r²SCAN+rVV10 run on hexagonal Ni₃In, cadmium substituting for indium, 1 out of 6 finished: energy of substitution = 0.82 eV
r2SCAN meta-GGA run on Ti3TaPt2Al6 (Imm2), neutral Ti vacancy (next to 10 Al and 2 Ti), 24-atom cell, from the pure elements finished: formation energy E_f = 2.57 eV
PET-OMat-S (machine-learned potential) run on Y₃PdZn₃Si₂ (P-62m) finished: B_0 = 84 GPa
HSE06+SOC run on AlB₂P₂As (Cmc2₁), neutral phosphorus vacancy (next to 2 B), 72-atom supercell (remark: doubtful) finished: theoretical largest spacing between adjacent energy levels near the Fermi level = 0.747 eV, theoretical HOMO-LUMO gap = 0.747 eV
HSE06 hybrid DFT run on (11-20)-oriented WCo surface (R-3m), thickness t = 6.7 Å finished: theoretical energy band gap = 0.00 eV
DFT (PBEsol) run on Ru2CoAl3 (P-3m1), (10-10) surface, 10.8 Å film finished: electronic DOS in a window of about ±0.2 eV centered on the Fermi energy = 0.851 states/eV per atom
DFT (PBEsol) run on NbGaF₆ (Fm-3m) finished: formation energy = -2.76 eV atom⁻¹
DFT (PBEsol) run on (110)-oriented Y₅Ru₄Ni surface (P4/mmm), thickness t = 4.8 Å finished: surface energy σ = 1.37 J m-2
vdW-DF3-opt1 run on GaI₂ (Cm), bromine substituting for iodine (site 3 of 3), 1 out of 16 (remark: doubtful: it includes the strain energy of another functional's geometry) finished: energy of substitution = -0.36 eV
rVV10 run on TaS₂ (R-3m), tungsten substituting for tantalum, 1 out of 8 finished: electronic DOS in a window of about ±0.4 eV centered on the Fermi energy = 0.491 states/eV per atom
WC run on MgScCu₂ (Fm-3m) finished: electronic DOS in a window of about ±0.4 eV centered on the Fermi energy = 0.643 states/eV per atom
r2SCAN meta-GGA run on MgTa₂S₄ (Pnnm) finished: formation energy = -1.38 eV atom⁻¹
HSE12 run on Sr4As2Te (Fd-3m) finished: B_0 = 30 GPa
r2SCAN meta-GGA run on SrCaSnO₄ (Cmcm) finished: mean atomic volume = 14.4 Å³ per atom
mBEEF run on InNiO₃ (R3c), tin substituting for nickel, 1 out of 8 (remark: doubtful) finished: total magnetization of the cell = 8 μB
DFT-LDA run on MgPb₂Sn₂Se₅ (Imm2), neutral tin vacancy (site 2 of 2), 30-atom host supercell, chemical potentials taken from the elemental phases (remark: doubtful: it includes the strain energy of another functional's geometry) finished: formation energy E_f = 1.19 eV